DFT results

Within rVV10, Ca₃Sb₂S₄Te₂ in #166 is found to have a harmonic mean of the directional hole effective masses of 0.554 m0, a G_Hill of 25.11 GPa, a Hill-averaged Young's modulus of 62.95 GPa, an elastic stiffness c11 of 90.33 GPa and an elastic stiffness c12 of 25.32 GPa.

Within PBEsol, Ta₃ZrC₄ in #139 is found to have a lowest zone-centre optic mode frequency (negative when imaginary) of 120.0 1/cm, a phonon contribution to the basal-plane electrical resistivity at 300 K of 16.22 micro-ohm cm, a phonon-limited resistivity along the c axis at 300 K of 18.62 micro-ohm cm, an electron-phonon coupling constant λ of 0.660 and an electron MFP at 300 K of 5.267 nm.

vanadia in #12 (in the unit cell of Nb₂O₅) was studied in PBEsol, where its ⟨dNN⟩ equals 1.710 Å and its average nearest-neighbor distance at the 5-coordinate V site equals 1.913 Å.

Within HSE12s, Hf₂SSe₂Te in #156 is found to have a calculated E_gap of 0.0 eV.